First-principles data

At the r2SCAN+D3(BJ) level, Ir$_{3}$Zn in I4/mmm shows a V/N of 14 Å^3/atom.

According to EAM (force field), a (10$\bar{1}$1)-oriented surface of Ti$_{2}$Ta in P6/mmm (11.3 Å thick film) (remark: doubtful: the cells may differ in a second way, such as a distortion that only some of them made, so their differences needn't come from the stated change) has a γ$_{surf}$ of 1.3 J/m2.

At the r2SCAN+D3(BJ) level, In_{Ge} in ZnCu2GeS2Te2 in Fmm2, no. 42 (sublattice concentration 1/4) shows a D(E) averaged from about 0.4 eV below to about 0.4 eV above E$_{F}$ of 0.171 states/eV per atom.

At the r²SCAN level, Ba$_{3}$Ti$_{2}$MnO$_{9}$ in P$\bar{3}$m1 shows a largest local magnetic moment (spin contribution) of 2.621 Bohr magnetons.

According to r²SCAN, Sc$_{2}$W$_{2}$C$_{3}$ in C2/m has a lattice parameter along the a axis of 10.97 Å, a lattice constant b of 3.184 Å, a unit cell dimension c of 5.456 Å, a mass density of 9.051 g/cm^3, a mean nearest-neighbour distance of 2.122 Å and an interaxial angle β in the conventional cell of 108.1 degrees.

According to vdW-DF2, Pd substituting for In in Ba2InReO6 in Fm-3m (1 in 4) has a D(E) averaged from about 0.4 eV below to about 0.4 eV above E$_{F}$ of 0.289 states/eV per atom, a spin polarization near E$_{F}$ of 47.79 %, a net spin magnetization integrated over the cell of 5 Bohr magnetons and a largest local magnetic moment (spin contribution) of 1.616 Bohr magnetons.

At the GGA-PBEsol level, Mg$_{3}$BePo$_{4}$ in P$\bar{4}$3m (remark: doubtful) shows a mean electronic dielectric constant ε$_{∞}$ of 7.867 and an orientationally averaged refractive index in the long-wavelength limit of 2.805.

At the GGA-PBEsol level, the (010) surface of Ba6O5F in C2/m (5.8 Å film) shows a computed E$_{g}$ of 0.0 eV.

At the r2SCAN+SOC level, a neutral vacant Al site in Ta$_{2}$PdAl$_{3}$ in P6$_{3}$/mmc (relative to the pure elements, supercell of 36 atoms) (remark: doubtful: it includes the strain energy of another functional's geometry) shows an E$_{form}$ of 3.0 eV.

According to r²SCAN, a Ni-for-Cr substitution (site 1 of 2) in CaCrF$_{5}$ in C2/m (1 of 4 replaced) (remark: doubtful) has a net spin magnetization integrated over the cell of 0.269 Bohr magnetons and a largest local magnetic moment (spin contribution) of 2.730 Bohr magnetons.

According to PBEsol+DMFT, Fe$_{3}$RhPd$_{2}$ in Cmmm has a computed E$_{g}$ of 0.0 eV.

According to DFT-LDA, a sheet of GeI2 in R-3m (2 layers) has a CBM effective mass of 0.22 mₑ.

According to GGA-PBEsol, a (001)-oriented slab of ScTiIr (≈8-Å-thick layer with the outermost Sc substituted by Y, indices in the ordered crystal's lattice basis) has a mean nearest-neighbour distance of 2.531 Å, a separation of the outermost nuclei along the surface normal of 6.945 Å and a first-neighbor distance from a substitutional site to the film's host atoms of 2.831 Å.

According to HSE, a neutral Ni-on-Sb antisite in Sr3Ni4Sb4 in I-42m (33-atom cell, from the pure elements) (remark: doubtful: it includes the strain energy of another functional's geometry) has an E$_{form}$ of 2.7 eV.

At the DFT-LDA level, an In-for-Al substitution in L12 uranium trialuminide (1 of 24 replaced) (remark: not the ground state) shows a D(E) averaged from about 0.4 eV below to about 0.4 eV above E$_{F}$ of 1.627 states/eV per atom, a spin polarization near E$_{F}$ of 39.46 %, a net spin magnetization integrated over the cell of 16.34 Bohr magnetons and a largest local magnetic moment (spin contribution) of 1.607 Bohr magnetons.

At the GGA-PBEsol level, an O-for-N substitution in V$_{3}$Ga$_{2}$N in P4$_{1}$32 (1 of 4 replaced) shows a substitution energy of -0.9 eV.

According to HISS+SOC, a (100)-oriented slab of Ni$_{2}$InSn$_{2}$ (thickness ≈ 9 Å, indexed as {100} in the underlying tetragonal cell) has a WF of 4.5 eV.

According to DFT-LDA, a neutral Br-on-Sb antisite in Ca3SbBr3 in Pm-3m (28-atom cell, from the pure elements) (remark: doubtful: it includes the strain energy of another functional's geometry) has an E$_{form}$ of 0.7 eV.

According to vdW-DF, a neutral vacant Ca site in calcium hafnium oxide (CaHfO$_{3}$) in Imma (30-atom simulation cell) has a net spin magnetization integrated over the cell of 2 Bohr magnetons and a largest local magnetic moment (spin contribution) of 0.620 Bohr magnetons.

At the HSE level, a Sn-for-Ga substitution in ordered LaIn$_{0.5}$Ga$_{0.5}$ in P4/mmm (1 of 8 replaced) shows a substitution energy of -0.3 eV.

According to r²SCAN, a (10$\bar{1}$0)-oriented surface of Ca$_{2}$Mg$_{3}$Ir in P6$_{3}$/mmc (15.3 Å thick film) has a mean nearest-neighbour distance of 2.942 Å, an extent of the slab's atomic coordinates along the surface normal of 13.48 Å and a minimum atomic pair distance r$_{min}$ of 2.760 Å.

At the HSE level, a sheet of Pd2SeS3 in Pc (1 layer) shows an EA of 4.3 eV.

At the r²SCAN level, Ca$_{2}$Pd$_{4}$AlGe$_{3}$ in P$\bar{4}$m2 shows a lattice parameter along the a axis of 4.190 Å and a unit cell dimension c of 10.59 Å.

According to LDA+U, Hf$_{2}$Ni$_{2}$AlSb in I$\bar{4}$2d (remark: doubtful: the gap is so narrow that the bands may be crossed or inverted) has a computed E$_{g}$ of 0.1 eV.

According to DFT-LDA, a (111)-oriented surface of PtCu$_{3}$ in Pm$\bar{3}$m (10.6 Å thick film) (remark: doubtful: it includes the strain energy of another functional's geometry) has a γ$_{surf}$ of 1.9 J/m2.

According to r2SCAN+D3(BJ), AlIn$_{4}$GaSe$_{6}$ in Cm has a computed E$_{g}$ of 1.1 eV.

According to r²SCAN, a (110)-oriented surface of Li$_{2}$CdGe in Fm$\bar{3}$m (4.5 Å thick film) has a mean nearest-neighbour distance of 2.789 Å, an extent of the slab's atomic coordinates along the surface normal of 3.015 Å and a minimum atomic pair distance r$_{min}$ of 2.785 Å.

At the GGA-PBEsol level, a (11$\bar{2}$0)-oriented surface of In$_{4}$AlAs$_{3}$Sb$_{2}$ in R3m (6.5 Å thick film) shows an EA of 4.6 eV.

At the HSE level, a (11$\bar{2}$0)-oriented surface of InAl$_{2}$NAs$_{2}$ in P3m1 (7.7 Å thick film) shows a valence band maximum below the vacuum level of 5.8 eV.

According to r²SCAN, a neutral vacant Ti site (site 2 of 2) in sodium lanthanum titanate (NaLaTi$_{2}$O$_{6}$) in R3 (40-atom simulation cell) has a mean outward NN displacement Δr around the defect of 0.032 Å and a largest displacement magnitude among host-lattice atoms of 0.280 Å.

At the HSE level, a (100)-oriented surface of Ti$_{4}$Nb$_{2}$CN$_{5}$ in C2/m (4.5 Å thick film) shows a WF of 2.9 eV.

According to r²SCAN, Sc$_{2}$C$_{3}$N$_{6}$ in C2/m has a lattice parameter along the a axis of 13.62 Å, a lattice constant b of 3.507 Å and a unit cell dimension c of 5.061 Å.